With r²SCAN+D3(BJ), we obtain for monoclinic Rb$_2$K$_3$NaF$_6$ (C2) (remark: doubtful: it includes the strain energy of another functional's geometry) an excess enthalpy over a mechanical mixture of Immm RbNa$_2$F$_3$ and Immm RbK$_2$F$_3$ of 15.02 meV/atom.
Calculations on RbKNaF3 (Imm2) with PET-MAD-S 1.6 (machine-learned potential) (remark: doubtful: the cell and its end members may not have kept one structure) yield an excess enthalpy over a mechanical mixture of Immm RbNa$_2$F$_3$ and Immm RbK$_2$F$_3$ of 27.46 meV/atom.